Simulation summary

Calculations on the gallium-germanium pair (Ga_Al–Ge_Al) in α-alumina (charge 0, spin 1/2, about C3 symmetry, nucleus: Al with 6 O at 1.84 to 1.98 Å, 3.59 Å from the atom with the most spin, mean of 3 alike) with PBEsol on HSE06 geometries (remark: this charge is never the stable one) yield an e²qQ/h of ²⁷Al of 2.26 MHz and an integrated spin magnetization in the atom's Voronoi volume of 0.003 electrons.
Calculations on a hafnium substitutional on aluminum (Hf_Al) in wurtzite aluminum nitride [P6_3mc, #186] (charge 0, spin 1/2, about Cs symmetry, nucleus: Al with 4 N at 1.87 to 1.90 Å, 5.27 Å from the atom with the most spin) with r2SCAN on HSE06 geometries yield an e²qQ/h of ²⁷Al of 2.14 MHz and an integrated spin magnetization in the atom's Voronoi volume of 0.008 electrons.